Computed values

[DFT (PBEsol)] Sr2Cu3Al6, (10-10) film, about 13 Å thick (on the ordered crystal's own axes), with Ag for the outermost Cu: work function = 3.2 eV